Calculated properties

With r2SCAN, we obtain for Eu1 P1 S3 in P2_1/c a first moment of the normalized europium partial phonon density of states of 77 1/cm, a first moment of the normalized phosphorus partial phonon density of states of 414 1/cm and a first moment of the normalized sulfur partial phonon density of states of 237 1/cm.

With r2SCAN, we obtain for Ba2InOsO6 in Fm-3m a first moment of the normalized barium partial phonon density of states of 106 1/cm, a first moment of the normalized indium partial phonon density of states of 187 1/cm, a first moment of the normalized osmium partial phonon density of states of 197 1/cm and a first moment of the normalized oxygen partial phonon density of states of 378 1/cm.